Simulation summary

With r2SCAN+rVV10, we obtain for orthorhombic CsEuMgF6 (space group #74) a calculated VBM–CBM gap of 0.81 eV. Calculations on Mn2SiO6 (space group Pnnm) with HSE06 yield a calculated VBM–CBM gap of 2.56 eV. Calculations on tetragonal MnAl3N4 (space group #115) with r²SCAN yield an average volume per atom of 10.7 Å^3/atom. Calculations on BaSrHf2N4 (space group P4mm) with r²SCAN yield a heat of formation of -1.58 eV per atom. With r2SCAN+rVV10, we obtain for PN (space group Pca21) (no spin) an average volume per atom of 13.9 Å^3/atom. With r²SCAN, we obtain for orthorhombic CsK2CuGe4 (space group #62) an average volume per atom of 29.6 Å^3/atom. Calculations on tetragonal iron(II) oxide(201) surface (space group #131) with r²SCAN yield a surface energy per unit area of 0.59 J m⁻². With r²SCAN, we obtain for BaAu3GaS4 (space group Pbca) a net magnetic moment μ of 0.00 μB/atom. Calculations on rhombohedral NaInSnSb(0001) surface (space group #166) with r2SCAN+rVV10 yield a surface energy per unit area of 0.28 J m⁻². Calculations on cubic Ba3SrAl2Os2O12 (space group #224) with r²SCAN yield a maximum on-site magnetic moment of 1.30 μB, a spontaneous magnetization of 0.00 T and a magnetic energy difference ΔE = E_other − EFM (lowest-energy other order) of -76 meV per magnetic atom. Calculations on orthorhombic ScZr3N5 (space group #55) with r²SCAN yield a calculated VBM–CBM gap of 0.59 eV. With r2SCAN+U, we obtain for orthorhombic TaMo2O6 (space group #33) a maximal altermagnetic spin-splitting energy of 0.08 eV, a mean altermagnetic spin-splitting energy ⟨ΔE⟩ of 0.015 eV and a stabilization energy of the best altermagnetic state over the best non-altermagnetic state of 0.3 meV per magnetic atom. With r²SCAN, we obtain for monoclinic Ca2SnSiTe6 (space group #12) a net magnetic moment μ of 0.00 μB/atom. Calculations on hexagonal TiAg2 (space group #191) with r2SCAN+D4 yield a heat of formation of 0.12 eV per atom. With r²SCAN, we obtain for orthorhombic Cu2NiIn (space group #62) a ρ_calc of 9.01 g/cm3, a decomposition energy (negative if stable) of 51 meV per atom, an E_coh per atom of 3.77 eV per atom and a density of states at the Fermi level of 0.41 per eV per atom. Calculations on monoclinic CoGaSn2Sb3 (space group #8) with r2SCAN+rVV10 yield a net magnetic moment μ of 0.00 μB/atom.